Simulation summary

Compound; System; Method; Remark; Stable charge across the gap of amorphous InGa3Zn2O8 [e]
oxygen vacancy (V_O) close to the interface between amorphous Al2O3 and amorphous InGa3Zn2O8; distance to interface 2 = 2.8 Å, in a-InGa3Zn2O8, nearest neighbors 3 × Ga, 1 × Zn; r2SCAN meta-GGA; "one site in one model; shallow levels aren't counted; a lower structure may be missing"; 2
substitutional Hf on an Ga site near the amorphous HfO2/amorphous InGa3Zn2O8 interface; 2.8 Å deep in a-InGa3Zn2O8, measured from interface 1; HSE06 hybrid DFT; "one site in one model; shallow levels aren't counted; includes a wider rearrangement of the stack"; 1